Simulation summary

ordered Mg₀.₅Cd₀.₅Se (space group P3m1), (112̄0)-oriented surface, d_slab = 4.3 Å by DFT-PBE -> mean nearest-neighbour (NN) spacing 2.544 Å, slab thickness d between the centres of the outermost atoms 2.638 Å, minimum atomic pair distance r_min 2.521 Å
In₂Sc₂YN₅ (space group Imm2), (010)-oriented surface, d_slab = 4.7 Å by DFT-PBE -> mean nearest-neighbour (NN) spacing 2.232 Å, slab thickness d between the centres of the outermost atoms 2.683 Å, minimum atomic pair distance r_min 2.111 Å
hexagonal lanthana (space group P3̄m1), (0001)-oriented surface, d_slab = 18.1 Å by DFT-r2SCAN -> mean nearest-neighbour (NN) spacing 2.431 Å, slab thickness d between the centres of the outermost atoms 16.48 Å, minimum atomic pair distance r_min 2.349 Å
ordered Sn₀.₇₅Ge₀.₂₅O (space group I4mm), 2D form, thickness 1 layer by rev-vdW-DF2 -> mean nearest-neighbour (NN) spacing 2.152 Å, vertical distance between the top and bottom atoms 2.425 Å, cell length a 5.303 Å
ordered SnSe₁.₂₅S₀.₇₅, 2D form by DFT-PBE -> mean nearest-neighbour (NN) spacing 2.663 Å, vertical distance between the top and bottom atoms 3.241 Å, cell length a 7.614 Å, lattice parameter b 13.17 Å, average distance d_avg from Se to the 3 nearest atoms 2.730 Å, average distance d_avg from S to the 3 nearest atoms 2.623 Å
NiFe₅ (space group Cmmm), (010)-oriented surface, d_slab = 12.1 Å by DFT-PBE -> mean nearest-neighbour (NN) spacing 2.445 Å, slab thickness d between the centres of the outermost atoms 9.993 Å, minimum atomic pair distance r_min 2.420 Å
B1 zirconium mononitride, (001)-oriented surface, d_slab = 20.5 Å by DFT-PBEsol -> mean nearest-neighbour (NN) spacing 2.243 Å, slab thickness d between the centres of the outermost atoms 18.31 Å, minimum atomic pair distance r_min 2.143 Å
ordered Hf₀.₅Ti₀.₅O₂ (space group P2₁2₁2), (010)-oriented surface, d_slab = 7.6 Å by DFT-PBEsol -> mean nearest-neighbour (NN) spacing 1.908 Å, slab thickness d between the centres of the outermost atoms 6.662 Å, minimum atomic pair distance r_min 1.801 Å